We ran r2SCAN on orthorhombic Co₅PdNi₆ (space group No. 65) and found that its atomic volume is 11.0 Å³/atom. We ran PBEsol+DMFT on L12 Fe₃Pt and found that its highest long-lived on-site d-electron moment in the paramagnetic (PM) phase is 2.269 Bohr magnetons and its maximum instantaneous local moment of a d shell is 2.639 Bohr magnetons. When Mo_Ti[0] (next to 3 Ge, 1 Mo and 2 Si) in monoclinic Ti₅Mo₅Ge₃Si₃ (space group No. 8) (32 atoms per supercell) is calculated with HSE12s, the DOS near E_F (about ±0.4 eV) is 0.471 states/eV per atom. We ran vdW-DF-cx on a (110)-oriented orthorhombic InGa₂Sb₃ surface (space group No. 36) (4.3-Å-thick slab) and found that its E_vac − E_VBM is 4.99 eV. When monoclinic Ag₃ICl₂Br₆ (space group No. 12) is calculated with HSE06, the heat of formation is -0.26 eV per atom. We ran HSE06 on tetragonal NbMoSn₄ (space group No. 140) and found that its elastic modulus C33 is 258.6 GPa, its elastic modulus C44 is 65.92 GPa and its Poisson's ratio (Hill) is 0.248. We ran SCAN on Hᵢ[0] in orthorhombic RbKAuP (space group No. 40) (32-atom simulation cell, with respect to the elemental phases) (remark: doubtful: it includes the strain energy of another functional's geometry) and found that its E_f is 1.00 eV. We ran PET-MAD-S 1.6 (machine-learned potential) on V_Zn[0] (5-fold site) in tetragonal Ca₂Zn₃Ga₄Si (space group No. 115) (30-atom simulation cell, with respect to the elemental phases) and found that its E_f is 0.96 eV. We ran LDA on a (010)-oriented monoclinic Cd₄SSe₃ surface (space group No. 12) (9.8-Å-thick slab) and found that its DOS near E_F (about ±0.2 eV) is 0.272 states/eV per atom. We ran LDA (VWN) on orthorhombic Sc₆Zn₅Sn (space group No. 65) and found that its DOS near E_F (about ±0.4 eV) is 0.777 states/eV per atom. We ran r2SCAN+rVV10 on V_Se[0] (site 3 of 7) in monoclinic W₃MoSSe₇ (space group No. 6) (24-atom simulation cell, with respect to the elemental phases) and found that its E_f is 3.24 eV. We ran PBEsol on a (110)-oriented cubic CsNa₂Bi surface (space group No. 225) (8.6-Å-thick slab) and found that its γ_surf is 0.30 J m-2.